formula, system, method, remark, result
H-terminated Si(100)-(2×1) with one H per dimer atom, "reaction Si-H* + SiH2I2 → Si-SiH2I* + HI (ligand exchange on a hydrogen-ended surface), in-plane supercell area 1.18 nm²", r²SCAN+rVV10, -, length of the new Si-Si bond in the product 2.34 Å
C11b molybdenum disilicide, Rh substituting for Mo (Rh_Mo), r2SCAN, not checked against measurements, relaxation volume -0.6 Å³; slope of the formation energy with tensile biaxial strain in the (001) plane -34 meV/%; slope of the formation energy with tensile strain under uniaxial stress along [100] -13 meV/%
hydrogen interstitial (H_i) in amorphous Ga2O3, "q = -1, O–H group with O–Ga = 1.87, 1.96 Å and H···O = 1.86 Å to the next O", r2SCAN, a learned potential made the glass; this method's wavenumbers just missed their lab check, harmonic O-H stretch wavenumber 3304 cm-1; O-H bond length 0.986 Å; Bader charge of H 0.64 e
β-Si3N4(0001) surface with 6.0 NH2 and 6.0 NH groups per nm², "C atom (in C10H14IrO4; bonded to H and 2 C; one of 2 alike) of the adsorbed product of the step N-H* + Ir(acac)3 → N-Ir(acac)2* + Hacac, at a coverage of 0.67/nm²", r²SCAN ΔSCF on r²SCAN+rVV10 geometries, "its lab check passed, but had no case like this; the product may have lower forms; less sure, as electrons probably drifted into a level that the hole pulls down", "core-level C 1s binding energy (from the vacuum level of the adsorbate-free surface, calibrated to one measured line) 288.51 eV"
the reaction Rh(CH3C(CH2)CH3)(CO)2* → Rh(CO)2* + CH3C(CH2)CH3* on Al/Rh-terminated RhAl(110), -, harmonic transition-state theory on RPBE//rev-vdW-DF2, -, "log10 of the forward rate constant in s⁻¹ (200 °C) 11.1; log10 of the forward rate constant in s⁻¹ (300 °C) 11.7; log10 of the forward rate constant in s⁻¹ (400 °C) 12.1; log10 of the backward rate constant in s⁻¹ (300 °C, per site at unit coverages) 12.8"
gas-phase electron-impact dissociative ionization CH2Br + e⁻ → H⁺ + CHBr + 2e⁻, -, PBE0-D3(BJ)//ωB97X-D3(BJ), not checked against measurements; a ground state's spin is unsure, thermochemical threshold energy at 0 K 18.15 eV
CO2(ads) → CO(ads) + O(ads) on Ru(0001) at an O precoverage of 9.8 nm⁻², slab cell with a surface area of 1.02 nm², r²SCAN+rVV10//rev-vdW-DF2, not checked against measurements, reaction energy (each species adsorbed separately) -0.62 eV
cubic calcium fluoride, H substituting for F (H_F), HSE06, a charge may not be stable; the host's gap may be too narrow, transition level above valence band (0/-2) 9.43 eV; transition level below conduction band (0/-2) 0.01 eV
polar orthorhombic (Pca21) HfO2 with Y on 6.25% of the cation sites and Ta on 6.25% of the cation sites, "stress-free, one quasi-random Hf28Y2Ta2O64 cell, single domain, axis 1 the long one and 3 along the polarization as counted from fluorite", HSE06, not checked against measurements, piezoelectric constant e33 -1.31 C/m²; piezoelectric constant e31 -1.96 C/m²; piezoelectric constant e32 -1.42 C/m²; piezoelectric constant e15 -0.31 C/m²; piezoelectric constant e24 0.57 C/m²
Si dangling bond (backed by two O and one Si) with added Cl near the interface of SiO2 on Si0.75Ge0.25(110) strained to Si, "d_int = 1.4 Å (in a-SiO2, from interface #1)", HSE06, "one site in one model; the site was built around H, so may be tight; a lower structure may be missing; not checked against measurements", binding energy (positive if bound) relative to a free Cl atom (charge 0 before and after) 4.04 eV; binding energy (positive if bound) relative to a free Cl atom (Fermi level at the VBM of Si0.75Ge0.25) 3.69 eV; binding energy (positive if bound) relative to a free Cl atom (Fermi level at mid-gap of Si0.75Ge0.25) 4.04 eV; binding energy (positive if bound) relative to a free Cl atom (Fermi level at the CBM of Si0.75Ge0.25) 4.04 eV
"hydroxylated monoclinic ZrO2(-111), with 4.5 bridging OH per nm²", "surface Zr atom (bonded to 6 O, and to N of the adsorbate; 1.3 Å below the adsorbate-free surface's top heavy atom) beside intact adsorbed SiMe2(NMe2)2, coverage 0.75 per nm²", PBEsol ΔSCF on r²SCAN+rVV10 geometries, "its lab check passed, but had no case like this; its calibration, in a metal, may not carry over; a bond of the surface opens; less sure for a transition metal in a compound", "core-level Zr 3d5/2 binding energy (from the vacuum level of the adsorbate-free surface, calibrated to one measured line) 185.96 eV"
low-density amorphous InGaZnO4 (5.53 g/cm³), "O atom (bonded to 3 In and 1 Zn; 3.68 Å from the defect) at an O vacancy (charge +2; the missing O was bonded to 3 In and 1 Ga; nearest metals Ga at 2.1 Å, In at 2.4 Å, In at 2.4 Å, In at 2.6 Å and In at 3.1 Å)", HSE06 on r²SCAN geometries, such values missed their lab check; a learned potential made the glass, quadrupole coupling C_Q of ¹⁷O -1.03 MHz
the gas-phase ion-pair formation e⁻ + 4-CF3C6H4NH2 → C6H6N⁺ (SMILES Nc1cc[c]cc1) + CF3⁻ + e⁻, parent molecule: 4-(trifluoromethyl)aniline, ωB97M-V//ωB97X-D3(BJ), not checked against measurements, thermochemical threshold energy at 0 K 10.66 eV
α-quartz silica, "B–F complex (B_Si–F_i), charge -1, spin 1/2, about C1 symmetry, nucleus: Si with 5 O at 1.64 to 1.84 Å, 1.84 Å from the atom with the most spin", PBEsol on HSE06 geometries, -, net spin on the atom (in its Voronoi cell) -0.006 electrons
"amorphous mixed oxide of indium, gallium and zinc in the atomic proportions 5:1:6", "In atom (bonded to 5 O; to 6 O without the defect; 2.56 Å from the defect) at an O vacancy holding two H (charge +2; as one H on metal and a hydroxyl; the missing O was bonded to 1 In, 1 Ga and 1 Zn; nearest metals Zn at 1.7 Å, Ga at 2.0 Å, In at 2.8 Å, Zn at 3.3 Å and Zn at 3.3 Å)", HSE06 on r²SCAN geometries, "such values missed their lab check, which had only other elements; a learned potential made the glass", quadrupole coupling C_Q of ¹¹⁵In -101 MHz
gas-phase reaction AlH2(CH3) → Al(CH3) + H2, -, CCSD(T)//PBE0-D3(BJ), the same calculation in ωB97M-V missed its lab check on main-group barriers, activation enthalpy at 298 K (one step) 279.4 kJ/mol